Computed values

Q: What does r2SCAN give for BaSn2Te2S (Pm, monoclinic)?
A: The mass density is 5.46 g cm⁻³, the energy above the lowest-energy combination of other phases is 35 meV per atom and the cohesive energy is 3.63 eV/atom.

Task: estimate the r2SCAN result for Pt2AlTaO8 (Imm2, orthorhombic).
Answer: mass density 9.48 g cm⁻³, energy above the lowest-energy combination of other phases 28 meV per atom and cohesive energy 5.69 eV/atom

Task: estimate the r2SCAN result for Zr3TlC (Pm-3m, cubic).
Answer: mass density 8.52 g cm⁻³, energy above the lowest-energy combination of other phases 69 meV per atom, cohesive energy 5.89 eV/atom and electronic density of states at the Fermi level N(EF) 0.52 per eV per atom

Task: estimate the r2SCAN+D4 result for PSBr (P2_1/c, monoclinic).
Answer: mass density 2.95 g cm⁻³ and energy above the lowest-energy combination of other phases 22 meV per atom

Q: What does r2SCAN give for Li6BaAl (R-3m, rhombohedral)?
A: The mass density is 1.67 g cm⁻³ and the cohesive energy is 1.89 eV/atom.

Q: What does r2SCAN+D4 give for HgI2 (Pna2_1, orthorhombic)?
A: The mass density is 6.06 g cm⁻³ and the energy above the lowest-energy combination of other phases is 6 meV per atom.
In the lab, HgI2 (α (red, tetragonal), P42/nmc) shows a density of 6.28 g/cm³.

Q: What does r2SCAN give for Zr4TcOs3 (Im-3m, cubic)?
A: The mass density is 12.24 g cm⁻³, the energy above the lowest-energy combination of other phases is -3 meV per atom, the cohesive energy is 7.28 eV/atom and the electronic density of states at the Fermi level N(EF) is 0.25 per eV per atom.

Q: What does r2SCAN+rVV10 give for wurtzite CdTe (P63mc)?
A: The mass density is 5.75 g cm⁻³, the energy above the lowest-energy combination of other phases is -285 meV per atom and the cohesive energy is 2.43 eV/atom.
In the lab, it shows a density of 5.9 g/cm³ (wurtzite, 300 K). In the lab, CdTe (F-43m) shows a cohesive energy of 2.06 eV per atom (heats of formation).

Q: What does r2SCAN+D4 give for sofiite (Zn2(SeO3)Cl2)?
A: The mass density is 3.74 g cm⁻³ and the energy above the lowest-energy combination of other phases is -1 meV per atom.
Experiment gives it a density of 3.64 g/cm³ (sophiite, from X-ray cell).

Q: What does PBEsol give for Pb3SF4 (P2/m, monoclinic)?
A: The mass density is 7.90 g cm⁻³.

Q: What does r2SCAN+rVV10 give for monoclinic Ga2S3?
A: The mass density is 3.65 g cm⁻³, the energy above the lowest-energy combination of other phases is -36 meV per atom and the cohesive energy is 3.87 eV/atom.
In the lab, it shows a density of 3.65 g/cm³ (298 K) and a cohesive energy of 3.92 eV per atom (heats of formation).

Task: estimate the PBE result for LiFe2P2 (I4/mmm, tetragonal).
Answer: mass density 4.70 g cm⁻³, energy above the lowest-energy combination of other phases 30 meV per atom, cohesive energy 4.30 eV/atom and electronic density of states at the Fermi level N(EF) 0.76 per eV per atom

Q: What does PBEsol give for TbHgTl5Pb (Immm, orthorhombic)?
A: The mass density is 12.32 g cm⁻³ and the electronic density of states at the Fermi level N(EF) is 0.43 per eV per atom.

Task: estimate the r2SCAN+rVV10 result for KMg4As3 (P4/mmm, tetragonal).
Answer: mass density 2.99 g cm⁻³ and cohesive energy 2.95 eV/atom

Q: What does r2SCAN+rVV10 give for antifluorite K2Te?
A: The mass density is 2.55 g cm⁻³, the energy above the lowest-energy combination of other phases is -159 meV per atom and the cohesive energy is 2.65 eV/atom.
Experiment gives it a density of 2.51 g/cm³ (fluorite, X-ray) and a cohesive energy of 2.52 eV per atom (heats of formation).

Task: estimate the r2SCAN+rVV10 result for CaGaF5 (C2/c, monoclinic).
Answer: mass density 3.52 g cm⁻³, energy above the lowest-energy combination of other phases 9 meV per atom and cohesive energy 4.89 eV/atom

Q: What does rev-vdW-DF2 give for HfTe3 (P21/m)?
A: The mass density is 8.08 g cm⁻³, the energy above the lowest-energy combination of other phases is -7 meV per atom and the electronic density of states at the Fermi level N(EF) is 0.34 per eV per atom.

Task: estimate the r2SCAN result for RbBa2SbS5 (I4/mcm, tetragonal).
Answer: mass density 3.92 g cm⁻³, energy above the lowest-energy combination of other phases 91 meV per atom and cohesive energy 3.88 eV/atom

Task: estimate the r2SCAN+rVV10 result for NbS2ICl (Cm).
Answer: mass density 4.37 g cm⁻³, energy above the lowest-energy combination of other phases 148 meV per atom and cohesive energy 4.02 eV/atom

Task: estimate the r2SCAN+rVV10 result for NH3 (P6_3/mmc, hexagonal).
Answer: mass density 0.72 g cm⁻³, energy above the lowest-energy combination of other phases 101 meV per atom and cohesive energy 3.21 eV/atom
Measurements on NH3 (solid, P213) find a density of 0.85 g/cm³ (77 K).

Task: estimate the r2SCAN result for La4PdTl12 (I4/mmm).
Answer: mass density 10.64 g cm⁻³, energy above the lowest-energy combination of other phases 47 meV per atom, cohesive energy 3.03 eV/atom and electronic density of states at the Fermi level N(EF) 0.57 per eV per atom

Q: What does r2SCAN+rVV10 give for KAu(IO3)4 (P1)?
A: The mass density is 5.52 g cm⁻³, the energy above the lowest-energy combination of other phases is -7 meV per atom and the cohesive energy is 3.00 eV/atom.

Q: What does r2SCAN give for O3-type NaTiS2?
A: The mass density is 3.03 g cm⁻³, the energy above the lowest-energy combination of other phases is -48 meV per atom and the electronic density of states at the Fermi level N(EF) is 0.27 per eV per atom.

Task: estimate the r2SCAN+D4 result for 1T'''-MoS2 (P31m, trigonal).
Answer: mass density 4.79 g cm⁻³ and energy above the lowest-energy combination of other phases 190 meV per atom
Experimentally, MoS2 (P63/mmc) has a density of 4.96 g/cm³.